Simulation summary

[r²SCAN+SOC] Ca3Ag2Zn (#123), (110)-oriented surface, 5.1 Å film: surface energy = 0.63 J/m2
[PET-MAD-S 1.6 (machine-learned potential)] RhZn2Ga (#194), (0001)-oriented surface, 11.9 Å film: surface energy = 1.26 J/m2
[DFT-PBEsol] Cr2ZrS4 (#12), (001)-oriented surface, 5.4 Å film: surface energy = 0.37 J/m2
[mBEEF] GaB2As2Sb (#44), (100)-oriented surface, 5.3 Å film (remark: doubtful: it includes the strain energy of another functional's geometry): surface energy = 0.78 J/m2
[r²SCAN+D3(BJ)] MgBeZnTe3 (#156), (11-20)-oriented surface, 6.4 Å film (remark: doubtful: it includes the strain energy of another functional's geometry): surface energy = 0.45 J/m2
[DFT (LDA)] Co5Te6 (#148), (10-11)-oriented surface, 10.8 Å film (remark: doubtful: it includes the strain energy of another functional's geometry): surface energy = 0.76 J/m2
[r²SCAN+D4] Mg2BiN (#166), (11-20)-oriented surface, 9.9 Å film (remark: doubtful: it includes the strain energy of another functional's geometry): surface energy = 1.20 J/m2
[PET-OMat-S (machine-learned potential)] Hf2Ni4ZnGa (#164), (11-20)-oriented surface, 10.1 Å film: surface energy = 1.85 J/m2
[r²SCAN+D3(BJ)] TiVO4 (C2221), (110) surface, 13.8 Å film (remark: doubtful: it includes the strain energy of another functional's geometry): surface energy = 1.04 J/m2
[DFT-PBEsol] Ba3Cu2O5 (#71), (010)-oriented surface, 4.0 Å film: surface energy = 0.73 J/m2
[DFT-r2SCAN] Li2PbGeSe4 (I-42m), (100) surface, 6.8 Å film: surface energy = 0.33 J/m2
[DFT-r2SCAN] Hf2TiSiC4 (P3m1), (11-20) surface, 8.5 Å film: surface energy = 1.69 J/m2